We ran HSE06 on Te adatom on free-standing monolayer 2H-WSe2 (remark: not checked against measurements) and found that its ΔE_f (q = 0, solid Te reference) is 1.61 eV.

When vanadium on Mo's site beside O on Se's site in free-standing monolayer 2H-MoSe2 is calculated with HSE06 (remark: a hybrid suits the metal reservoir poorly; not checked against measurements), the formation energy when neutral (from bcc V, O2 gas, bcc Mo and solid Se) is -1.22 eV.

When Bi_Mo in free-standing monolayer 2H-MoTe2 is calculated with r²SCAN+rVV10 (remark: a lower bound, as the guest's own compounds aren't counted; not checked against measurements), the zero-charge defect formation energy, molybdenum-rich growth conditions, solid Bi as reference phase is 3.68 eV and the zero-charge defect formation energy, tellurium-rich growth conditions, solid Bi as reference phase is 3.02 eV.